Simulation summary

Crystal & Space group & Case & Functional & Remark & Work function [eV] \\
\hline
HfVS$_{2}$Se$_{2}$ & - & two-dimensional structure & r2SCAN & - & 6.03 \\
Hf2NiZnN & P4/nmm & (100) surface, 6.8 Å film & r2SCAN & - & 3.76 \\
VMo$_{6}$ (0001) surface & R$\bar{3}$m & 6.3 Å film & r2SCAN+SOC & - & 3.90 \\
Fe$_{2}$CoPdNi$_{2}$ & - & (100) slab, about 11 Å thick (on the ordered crystal's own axes), with Ir for the outermost Ni & HSE12s & doubtful & 4.55 \\